crystal  space group  theory  photovoltaic efficiency limit for an absorber thickness of 100 nm [%]
Cu1 O3 Ra2  Immm  an independent-particle absorption spectrum (r2SCAN+U)  25.9
CaCu2O4  I41/a  an independent-particle absorption spectrum (r2SCAN+U)  19.4
Cu2 O4 Y1  C2/c  an independent-particle absorption spectrum (r2SCAN+U)  16.2
orthorhombic SrCuO2  -  an independent-particle absorption spectrum (r2SCAN+U)  21.1
Ba2 Cu1 O3  Cmcm  an independent-particle absorption spectrum (r2SCAN+U)  16.0